Calculated properties

Compound; Symmetry; Functional; Result
CaMnIn4Se8; No. 160; r²SCAN+rVV10; "K/G 5.23; longitudinal elastic wave velocity (vl) 3.70 km/s; transverse wave speed cT 1.44 km/s; average sound velocity 1.63 km/s; ΘD 163 K; amorphous limit of the lattice thermal conductivity 0.41 W m⁻¹ K⁻¹"
MnPt2O6; No. 162; r2SCAN; "density of states effective mass for electrons 1.1 m_0; conduction-band effective DOS at room temperature 3.1e+19 cm⁻³; energy separation to the next conduction band of the same spin 0.44 eV; mh* 3.4 m_0; density-of-states mass md* for holes 8.4 m_0; effective valence band density of states (300 K) 6.1e+20 cm⁻³"
TiV3S8; No. 186; r2SCAN; "N_3d(EF) of Ti in states/(eV·Ti atom) 0.19; N_3d(EF) of V in states/(eV·V atom) 0.44; N_3p(EF) of S in states/(eV·S atom) 0.082"
Sr2Mg4Ag3Zn; No. 115; r2SCAN; maximum ρλ over the transport axes 21.1 ×10⁻¹⁶ Ω m²
Bi2VSe4; C2/m; r²SCAN+rVV10; "Bi 6s electron count per atom (filled states) 1.9; bismuth 6s band centre (filled states only, valence band top at zero) -11.40 eV; Bi 6p electron count per atom (filled states) 2.3; V 3d electron count per atom (filled states) 3.8; vanadium 3d band centre (filled states only, valence band top at zero) -1.17 eV; Se 4p electron count per atom (filled states) 4.6"
La4Co2Pd; No. 122; r2SCAN; "La 5d electron count per atom (filled states) 2.3; occupied La 5d band center relative to the Fermi level -1.80 eV; La 4f electron count per atom (filled states) 0.2; occupied La 4f band center relative to the Fermi level -1.40 eV; Co 3d electron count per atom (filled states) 8.0; occupied Co 3d band center relative to the Fermi level -1.40 eV"
C7H4Ag2O6S; P-1; r²SCAN+rVV10; formation energy -0.52 eV per atom
La6InSn; No. 123; r2SCAN; magnetic moment on the indium atom -0.03 μB
Heusler Rh2MnAl; -; r2SCAN; "real dielectric function ε1(633 nm) 2.3; imaginary permittivity ε″ at 633 nm 19"
Pd6ZnAl; No. 123; r2SCAN; "N_4d(EF) of Pd in states/(eV·Pd atom) 0.94; N_3d(EF) of Zn in states/(eV·Zn atom) 0.016; N_3p(EF) of Al in states/(eV·Al atom) 0.13"
LaWO4Cl; No. 62; r2SCAN; "density of states effective mass for electrons 2.9 m_0; conduction-band effective DOS at room temperature 1.3e+20 cm⁻³; energy of the next conduction band above the lowest one 0.00 eV; mh* 2.5 m_0; density-of-states mass md* for holes 4.5 m_0; effective valence band density of states (300 K) 2.4e+20 cm⁻³"
AgNiCoF6; No. 15; r²SCAN+U; "stiffness coefficient c11 114 GPa; stiffness coefficient c12 64.7 GPa; stiffness coefficient c13 41.2 GPa; stiffness coefficient c22 118 GPa; stiffness coefficient c23 40.4 GPa; stiffness coefficient c33 48.0 GPa"